Computed values

vanadium niobium tantalum oxide VNb$_{2}$TaO$_{8}$ in P2/m, -1.5% biaxial strain parallel to (100)
functional: PBEsol
net magnetization: 0.19 μB/atom

manganese zinc carbide Mn$_{3}$ZnC in Pm-3m
functional: PW91
net magnetization: 1.13 μB/atom
measured: saturation moment per atom 0.942 μB (cubic perovskite, ferromagnetic cubic phase, extrapolated from 231 K)